Computed values

Calculations on PtNi5 (P2/m) with optB86b-vdW yield an average DOS within approximately ±0.4 eV of the Fermi level of 1.566 states/eV per atom, a spin polarization P close to the Fermi level of -52.57 % and a largest on-site spin moment of 0.649 μB.
Calculations on W3RuCN (C2) with PBEsol (remark: doubtful: it relaxed to a cell whose proportions differ from the given one's by over 8%) yield an average DOS within approximately ±0.4 eV of the Fermi level of 0.570 states/eV per atom and a maximum phonon frequency at Γ (simulation cell) of 795.5 1/cm.
Calculations on Mo8CuAg (P-1) with LDA yield an average DOS within approximately ±0.4 eV of the Fermi level of 0.895 states/eV per atom.
With SCAN+rVV10, we obtain for La6Zn4AlGa (I4/mmm) an average DOS within approximately ±0.4 eV of the Fermi level of 0.860 states/eV per atom.